First-principles data

r2SCAN+rVV10 gives rock salt ZnO with Li on 4.17% of the cation sites and Sc on 4.17% of the cation sites (stress-free, one quasi-random Zn44Li2Sc2O48 cell) a V per cation of 19.30 Å³.
r2SCAN+rVV10 gives HfO2:Sn (Pca2₁, Sn on 6.25% of cation sites) ((111) film under -2% biaxial strain, one quasirandom Hf30Sn2O64 supercell, lowest of the unconstrained polarization-reversal paths found, 32 f.u. reversed) a volume per cation at the transition state of 32.58 Å³ and a computed VBM–CBM gap (at the transition state) of 4.60 eV.
r2SCAN+rVV10 predicts that beryllium and zirconium co-doped AlN, rocksalt phase, at 16.7% and 16.7% of the cation sites, respectively (fully relaxed, single Al32Be8Zr8N48 SQS) has a V per cation of 18.01 Å³.
r2SCAN+rVV10 predicts that Mg/Zr co-substituted GaN in the layered hexagonal phase, kept flat, with cation-site fractions of 16.7% and 16.7%, respectively (epitaxial constraint: wurtzite-phase (0001), biaxial strain -2%, single quasirandom configuration, Ga32Mg8Zr8N48) has a V per cation of 22.96 Å³, an axial ratio of 1.586 and a σ∥ (mean in-plane stress, tensile positive) of -27.5 GPa.
r2SCAN+rVV10 predicts that P42/nmc tetragonal Hf0.5Zr0.5O2 containing 9.38% scandium and 9.38% vanadium on the metal sites (fully relaxed, single Hf13Zr13Sc3V3O64 SQS) has a V per cation of 33.17 Å³.
r2SCAN+rVV10 gives polar o-HfO2 co-doped on the cation sublattice with Sr (6.25%) and W (6.25%) (stress-free, one Hf28Sr2W2O64 SQS, most favourable unconstrained ferroelectric reversal path identified in a cell of 32 f.u.) (remark: the saddle is unconfirmed) a volume per cation at the transition state of 33.99 Å³ and a computed VBM–CBM gap (at the transition state) of 3.03 eV.
r2SCAN+rVV10 gives polar orthorhombic (Pca21) HfO2 with Mg on 6.25% of the cation sites and Ta on 12.5% of the cation sites (stress-free, one quasi-random Hf26Ta4Mg2O64 cell, uniform polarization reversal with oxygen crossing the cation planes, through Pbcm) a volume per cation at the transition state of 31.99 Å³ and a computed VBM–CBM gap (at the transition state) of 3.56 eV.
r2SCAN+rVV10 predicts that La-substituted polar orthorhombic ZrO2 with La on 6.25% of cation sites and 1.56% of the O sites vacant to compensate it ((111) film, -2% biaxial strain, Zr30La2O63 SQS cell, homogeneous polarization switching via Pbcm with O crossing the cation planes) has a volume per cation at the transition state of 33.30 Å³ and a computed VBM–CBM gap (at the transition state) of 3.73 eV.
r2SCAN+rVV10 predicts that the antipolar Pbca phase of Hf0.5Zr0.5O2 (epitaxial constraint: polar phase (101), biaxial strain +2%, orientation of lowest energy for this phase, 1 SQS, Hf16Zr16O64) has a V per cation of 34.15 Å³ and a σ∥ (mean in-plane stress, tensile positive) of 8.5 GPa.
r2SCAN+rVV10 gives polar orthorhombic (Pca21) Hf0.5Zr0.5O2 with Sn on 6.25% of the cation sites ((001) film at -2% biaxial strain, one quasi-random Hf15Zr15Sn2O64 cell, uniform polarization reversal through the tetragonal structure) a volume per cation at the transition state of 32.63 Å³ and a computed VBM–CBM gap (at the transition state) of 4.59 eV.
r2SCAN+rVV10 predicts that polar orthorhombic (Pca21) Hf0.5Zr0.5O2 with Sc on 12.5% of the cation sites and W on 6.25% of the cation sites (stress-free, one quasi-random Hf13Zr13Sc4W2O64 cell, uniform polarization reversal with oxygen crossing the cation planes, through Pbcm) has a volume per cation at the transition state of 32.42 Å³ and a computed VBM–CBM gap (at the transition state) of 2.42 eV.
r2SCAN+rVV10 predicts that polar o-phase HfO2 (Pca2_1) doped with Sr on 3.12% of cation sites, with 1.56% of the O sites vacant for charge compensation and a further 3.12% vacant uncompensated (fully relaxed, single Hf31SrO61 SQS) has a V per cation of 33.21 Å³ and an avg. polar displacement of anions vs. ideal fluorite lattice sites of 0.284 Å.
r2SCAN+rVV10 gives Mg,W co-doped antipolar orthorhombic Pbca ZrO2 with 3.12% Mg and 3.12% W on the cation sites (fully relaxed, single Zr30MgWO64 SQS) a V per cation of 33.46 Å³.
r2SCAN+rVV10 gives Hf0.5Zr0.5O2 + 3.12 at.% Sr (cation basis), orthorhombic Pbca, antipolar, with 1.56% of O sites empty to balance the dopant charge (epitaxial constraint: polar phase (111), biaxial strain +2%, orientation of lowest energy for this phase, 1 SQS, Zr16Hf15SrO63) a V per cation of 34.50 Å³ and a σ∥ (mean in-plane stress, tensile positive) of 7.6 GPa.
r2SCAN+rVV10 predicts that HfO2:Ti (Pca2₁, Ti on 12.5% of cation sites) (uniform switching through the tetragonal structure, (001) film, ε_biax = 0%, one quasirandom Hf28Ti4O64 cell) has a volume per cation at the transition state of 32.65 Å³ and a computed VBM–CBM gap (at the transition state) of 3.52 eV.
r2SCAN+rVV10 gives polar orthorhombic (Pca21) ZrO2 with Lu on 6.25% of the cation sites and compensating vacancies on 1.56% of the O sites ((001) film at 0% biaxial strain, one quasi-random Zr30Lu2O63 cell, uniform polarization reversal with the polar and spacer layers swapping roles) a volume per cation at the transition state of 34.16 Å³ and a computed VBM–CBM gap (at the transition state) of 4.07 eV.